Computed values

According to B3LYP-D4/C-PCM with 12 explicit outer waters, the aqueous [Ti(H2PO4)(H2O)5]²⁺ ion (octahedral, doublet, ligand bound by 1 phosphoryl O, protonated at phosphoryl O ×2; ligand, in any protonation state: phosphate) has a dav(Ti–O_phosphoryl) of 1.941 angstrom, a mean titanium–oxygen distance for inner-sphere water ligands of 2.097 angstrom, a hydrogen-bond number NHB (donor: solute, acceptor: outer waters) of 10 and a no. of H-bonds accepted from outer H₂O of 1.